First-principles data

DFT-PBEsol gives AlTa₃C₂ MAX phase a D(E) averaged from about 0.4 eV below to about 0.4 eV above E_F of 0.195 states/eV per atom.
r2SCAN+SOC gives a substitutional palladium dopant in fcc metallic silver (6.25% Pd doping) a D(E) averaged from about 0.4 eV below to about 0.4 eV above E_F of 0.270 states/eV per atom.
DFT (LDA) predicts that vanadium at the molybdenum position (site 2 of 2) in δ-molybdenum mononitride (space group P6₃mc, #186) (sublattice concentration 1/16) has a D(E) averaged from about 0.4 eV below to about 0.4 eV above E_F of 0.420 states/eV per atom.
DFT (LDA) gives cubic Ir₃Co (space group Pm-3m, #221) a D(E) averaged from about 0.4 eV below to about 0.4 eV above E_F of 1.362 states/eV per atom.
DFT-PBE gives trigonal AlGa₄B₃N₄As₄ (space group P3m1, #156) a D(E) averaged from about 0.4 eV below to about 0.4 eV above E_F of 0.064 states/eV per atom.
DFT-PBE gives zirconium at the hafnium position in hexagonal AlTi₂Hf₂N₃ (space group P6₃/mmc, #194) (25% Zr doping) a D(E) averaged from about 0.4 eV below to about 0.4 eV above E_F of 0.297 states/eV per atom.
DFT (r2SCAN) predicts that tantalum at the zirconium position (site 1 of 2) in rhombohedral Zr₃Hf₂CN₄ (space group R-3m, #166) (16.7% Ta doping) has a D(E) averaged from about 0.4 eV below to about 0.4 eV above E_F of 0.290 states/eV per atom.
BLYP predicts that rhombohedral In₃La (space group R-3m, #166) has a D(E) averaged from about 0.4 eV below to about 0.4 eV above E_F of 0.518 states/eV per atom.
DFT-PBEsol predicts that Fe2Co2PdPtMnNi (space group R3m) has a D(E) averaged from about 0.4 eV below to about 0.4 eV above E_F of 1.176 states/eV per atom, a spin polarization near E_F of -51.13 % and a largest atomic spin magnetic moment of 3.417 μB.
DFT-PBEsol gives Sb substituting for Ta in a sheet of TaS2 (1 in 12) a D(E) averaged from about 0.4 eV below to about 0.4 eV above E_F of 0.408 states/eV per atom.
DFT-PBE gives ScTi3N4 (space group Pm-3m) a D(E) averaged from about 0.4 eV below to about 0.4 eV above E_F of 0.400 states/eV per atom.
DFT-PBE gives monoclinic CSi₅ (space group C2/m, #12) a D(E) averaged from about 0.4 eV below to about 0.4 eV above E_F of 0.075 states/eV per atom, a G_H of 74.06 GPa, an aggregate Young's modulus Y (VRH) of 181.2 GPa, a ν_VRH of 0.223, an empirically estimated Vickers hardness of 11.18 GPa and a polycrystalline longitudinal elastic wave velocity v_l of 9.017 km/s.
DFT-PBE predicts that trigonal NbTaCN (space group P3m1, #156) has a D(E) averaged from about 0.4 eV below to about 0.4 eV above E_F of 0.485 states/eV per atom.
DFT (r2SCAN) predicts that LuPd3 (space group Pm-3m) (remark: doubtful) has a D(E) averaged from about 0.4 eV below to about 0.4 eV above E_F of 0.436 states/eV per atom.
MS2 predicts that hexagonal AlCuLi₆ (space group P-6m2, #187) has a D(E) averaged from about 0.4 eV below to about 0.4 eV above E_F of 0.362 states/eV per atom.
DFT-PBE predicts that rutile iridium(IV) oxide has a D(E) averaged from about 0.4 eV below to about 0.4 eV above E_F of 0.483 states/eV per atom.
DFT (LDA) gives rhombohedral NbHfC₂ (space group R-3m, #166) a D(E) averaged from about 0.4 eV below to about 0.4 eV above E_F of 0.307 states/eV per atom.
DFT-PBEsol gives the neutral platinum vacancy (5-fold site) in orthorhombic Pt₂MoSi₃ (space group Pmc2₁, #26) (supercell of 24 atoms) a D(E) averaged from about 0.4 eV below to about 0.4 eV above E_F of 0.211 states/eV per atom.
DFT-PBE gives a neutral Te vacancy in TaNbS2Te2 (space group P-6m2) (24-atom cell) (remark: doubtful) a D(E) averaged from about 0.4 eV below to about 0.4 eV above E_F of 0.641 states/eV per atom.
DFT-PBE predicts that gallium at the iron position (site 2 of 2) in monoclinic NiCoFe₂B₄ (space group Pm, #6) (12.5% Ga doping) has a D(E) averaged from about 0.4 eV below to about 0.4 eV above E_F of 0.474 states/eV per atom, a spin polarization near E_F of -7.07 %, a cell spin magnetic moment of 1.076 μB and a largest atomic spin magnetic moment of 0.588 μB.
DFT-PBE gives Pt substituting for Ag in RuNiAgAl2 (space group I4mm) (1 in 5) a D(E) averaged from about 0.4 eV below to about 0.4 eV above E_F of 0.478 states/eV per atom.
DFT-PBEsol predicts that Sb substituting for Si (6-fold site) in PdNiSi2 (space group P21/m) (1 in 16) has a D(E) averaged from about 0.4 eV below to about 0.4 eV above E_F of 0.341 states/eV per atom.
DFT (r2SCAN) gives orthorhombic Al₄TaTi (space group Amm2, #38) a D(E) averaged from about 0.4 eV below to about 0.4 eV above E_F of 0.396 states/eV per atom.
DFT-PBEsol predicts that B32 ZnLi has a D(E) averaged from about 0.4 eV below to about 0.4 eV above E_F of 0.315 states/eV per atom.
vdW-DF2 gives P substituting for O (site 1 of 3) in MoSn3O8 (space group Cmmm) (12.5% P) a D(E) averaged from about 0.4 eV below to about 0.4 eV above E_F of 0.144 states/eV per atom.
rev-vdW-DF2 predicts that a neutral Os-on-Se antisite in OsSe2 (space group Pa-3) (24-atom cell) (remark: doubtful) has a D(E) averaged from about 0.4 eV below to about 0.4 eV above E_F of 0.256 states/eV per atom.
AM05 predicts that monoclinic Ta₄Zr₃C₇ (space group C2/m, #12) has a D(E) averaged from about 0.4 eV below to about 0.4 eV above E_F of 0.288 states/eV per atom.
r2SCAN+rVV10 predicts that hexagonal WTaTe₄ (space group P-6m2, #187) (remark: doubtful: the average over energy may be far from the value at the Fermi level itself, and can even change the other way) has a D(E) averaged from about 0.4 eV below to about 0.4 eV above E_F of 0.411 states/eV per atom.
r2SCAN+rVV10+SOC gives rhombohedral ScBiSTe₂ (space group R3m, #160) a D(E) averaged from about 0.4 eV below to about 0.4 eV above E_F of 0.254 states/eV per atom.
DFT-PBE gives Br substituting for Se (next to 1 Hf and 2 Nb) in a sheet of HfNbSe4 (12.5% Br) (remark: doubtful: the cells may differ in a second way, such as a distortion that only some of them made, so their differences needn't come from the stated change) a D(E) averaged from about 0.4 eV below to about 0.4 eV above E_F of 0.398 states/eV per atom.
DFT (LDA) gives trigonal Pt₂SSe₃ (space group P3m1, #156) a D(E) averaged from about 0.4 eV below to about 0.4 eV above E_F of 0.235 states/eV per atom.
DFT (r2SCAN) gives Cd substituting for Al (next to 11 Al and 4 Cu) in AuCuAl4 (space group Cmme) (3.12% Cd) a D(E) averaged from about 0.4 eV below to about 0.4 eV above E_F of 0.333 states/eV per atom.